{"compound": "AlGaB2N4", "space_group": "Amm2", "system": "+2% uniaxial strain along [001], other dimensions held", "method": "HSE06@PBE", "calculated bandgap [eV]": 4.3}
{"compound": "Pt2 Si1", "space_group": "P-62m", "system": "+3% uniaxial strain along [1-100]", "method": "DFT (PBE)", "calculated bandgap [eV]": 0.0}
{"compound": "Cd2 O4 Si1", "space_group": "I4/mmm", "system": "on the lattice of Mg2SiO4", "method": "DFT (PBE)", "calculated bandgap [eV]": 2.0}
{"compound": "Ge1 N2 O1 Si1", "space_group": "Cm", "method": "DFT-LDA", "calculated bandgap [eV]": 3.3}
{"compound": "C4 Mo1 Ta2 W1", "space_group": "Amm2", "system": "+3% biaxial strain in the (010) plane, other dimensions held", "method": "r2SCAN+SOC", "calculated bandgap [eV]": 0.0}
{"compound": "zinc-blende SiGe", "space_group": "F-43m", "system": "+1.6% biaxial strain in the (110) plane, other dimensions held", "method": "MS2", "calculated bandgap [eV]": 0.9, "lab value": "Si0.5Ge0.5 (alloy, amorphous): optical gap = 1.43 eV (film, hydrogenated a-Si,Ge:H, about 50 at.% Ge, magnetron sputtered, Tauc plot)"}
{"compound": "O3 Y2", "space_group": "R-3c", "method": "DFT (PBEsol)", "calculated bandgap [eV]": 4.4, "lab value": "O3 Y2 (Ia-3): band gap = 5.5 eV"}
{"compound": "Ni2 Pd1 Pt1 Si4", "space_group": "Pm", "system": "+1.5% uniaxial strain along [010]", "method": "LDA+SOC", "calculated bandgap [eV]": 0.0}